Computed values

orthorhombic AlInPAs [Pmm2, No. 25]; DFT-PBEsol (remark: doubtful); static k value: 13.1
SnC [P63mc]; DFT (LDA); computed E$_{gap}$: 0.83 eV